Calculated properties

Calculations on TiNa₄S₄ [No. 114] with DFT-r2SCAN yield a me* of 2.70 m_0.
Calculations on PtRhTi₂ [No. 123] with DFT-r2SCAN yield a K0 of 208 GPa.